Formula, Case, Method, Remark, Quadrupole coupling C_Q of ⁶⁷Zn [MHz]
InGaZnO₄ in a low-density amorphous state at 5.24 g/cm³, "Zn atom (bonded to 4 O; 3.65 Å from the defect) at an O vacancy (charge +2; the missing O was bonded to 1 In, 1 Ga and 2 Zn; nearest metals In at 2.3 Å, Zn at 2.4 Å, Zn at 2.5 Å, Ga at 2.8 Å and Zn at 3.4 Å)", HSE06 on r²SCAN geometries, such values missed their lab check; a learned potential made the glass, -26.2